Calculated properties

Formula  Symmetry  System  Functional  Remark  Result  experimental value
CsI3  Pnma  (010) surface  r2SCAN+rVV10  -  ionization energy 5.91 eV  -
NiPdTe (100) surface  Pnma  spin-paired calculation  DFT (r2SCAN)  -  workfunction 4.63 eV  -
Rb2MgZnF6 (110) surface  P4/mmm  -  DFT (r2SCAN)  from the mean of two faces 2.0 eV apart; about 0.7 eV more on a face of like energy  χ (semilocal DFT) 0.72 eV; IE (semilocal DFT) 6.71 eV  -
ZrCd  P4/nmm  -  DFT (r2SCAN)  -  formation enthalpy -0.14 eV/atom  -
CsZn4As3 (001) surface  P4/mmm  -  the study of adsorption in HSE06+D4 (starting from r2SCAN's structures)  -  CO adsorption energy (HSE06+D4) -0.23 eV  -
HZO (HfZrO4)  P21/c  interstitial magnesium  DFT (r2SCAN)  -  relaxation volume of one Mg interstitial 8.3 Å³; change in total magnetization of the cell upon insertion of one Mg atom 0.00 Bohr magnetons  -
Co4InGe6  I-42m  -  DFT (r2SCAN)  -  incompressibility 139 GPa  -
Ni8Zn  P-1  elements: metals  r2SCAN+rVV10  -  formation energy E_f of the most favorable swap defect between two different elements -0.08 eV  -
alpha-titanium silicon carbide (20-21) surface  -  -  DFT (r2SCAN)  -  γ_surf 2.22 J m⁻²  -
MgHgZn2Se4  I-4  -  HSE06+D3  -  atomic volume 24.3 Å^3/atom  -
YbMg2Bi2 (11-21) surface  P-3m1  -  DFT (r2SCAN)  on (11−21), next to Bi, Mg and Yb  r2SCAN activation energy for dissociation of adsorbed H2 0.44 eV; r2SCAN activation energy for H2 dissociation from the gas phase 0.285 eV; adsorption energy ΔE_ads of H2 dissociated into neighboring fragments, calculated with r2SCAN -0.66 eV; r²SCAN transition state energy for dissociative chemisorption of H2 0.28 eV  -
Ni5B2 (311) surface  C2/c  spin-paired calculation  RPBE  -  workfunction 4.83 eV  -
Tm3RuZn2  P4/mmm  -  DFT (r2SCAN)  -  atomic volume 20.4 Å^3/atom  -
MgHg2Te3  Cc  interstitial nickel  r2SCAN+rVV10, against HSE06's band edges  -  donor ionization energy 0.17 eV; ionisation energy of the defect's deepest level with respect to the closer band edge 0.17 eV  -
Ba2CoMoO6  Fm-3m  -  r2SCAN+U  -  net spin moment 0.00 μ_B/atom  -
Th4Ge3N2 (20-3) surface  C2/m  -  r2SCAN+rVV10  -  γ_surf 1.14 J m⁻²  -
Ta3SiN4 (210) surface  Pm-3m  -  DFT (r2SCAN)  perhaps lowered by a distortion  γ_surf 0.33 J m⁻²  -
In2Si2O7  C2/m  interstitial Al  the study of a defect (r2SCAN, against HSE06's band edges)  -  E_form (mid-gap Fermi level, growth conditions favoring the defect) 1.10 eV; ΔEf of the interstitial (EF at mid-gap, μ of the pure element) -2.45 eV  -
gadolinium bromotungstate (GdWO4Br)  P-1  -  hybrid DFT (HSE06)  -  calculated Eg (direct) 3.96 eV  -
high-temperature clinoenstatite (magnesium metasilicate)  C2/c  -  DD-RSH-CAM  -  calculated band gap Eg 9.08 eV  MgSiO3 (enstatite, Pbca): band gap 8.8 eV (300 K, normal-incidence specular reflectance)
CdI  P-3m1  -  hybrid DFT (HSE06)  -  calculated Eg (direct) 2.40 eV; calculated band gap with SOC 2.27 eV  -
La12Ni6Zn  Im-3  -  DFT (r2SCAN)  -  formation enthalpy -0.23 eV/atom  -
Ti8O9  C2/m  -  DFT (r2SCAN)  -  rigidity modulus 100 GPa; Young's modulus 257 GPa  -
Ba2Cd2(PO4)2(SeO3)  P21/c  -  DFT (r2SCAN)  -  density 4.85 g/cc; decomposition energy (negative if stable) 17 meV atom⁻¹; cohesive energy per atom 4.90 eV/atom  -
cubic strontium molybdate(IV)  -  -  DFT (r2SCAN)  -  density 6.07 g/cc; cohesive energy per atom 5.83 eV/atom; DOS at the Fermi level 0.281 per eV per atom  density 6.127 g/cm³ (cubic perovskite, theoretical density)
CaPd4P3  P4/mmm  (112) surface  DFT (r2SCAN)  -  γ_surf 0.83 J m⁻²  -
Ba8SrCa7Mo8F56  P1  -  r2SCAN+U  -  rigidity modulus 19 GPa; Young's modulus 51 GPa  -
SmCuSb2  P4/nmm  -  DFT (r2SCAN)  another defect is cheaper  formation energy E_f of the most favorable swap defect between two different elements 3.28 eV  -
V5Ge3  P63/mcm  -  r2SCAN+rVV10  -  rigidity modulus 92 GPa; Young's modulus 222 GPa  -
AgHg2BS4 (010) surface  Pmn21  -  DFT (r2SCAN)  -  γ_surf 0.23 J m⁻²  -
Sr7Zr8Sb(BO3)16  P-1  -  DFT (PBEsol)  -  incompressibility 105 GPa  -
CrMoO4  Cmmm  -  DFT (r2SCAN)  -  density 5.65 g/cc; decomposition energy (negative if stable) 17 meV atom⁻¹; cohesive energy per atom 5.66 eV/atom  -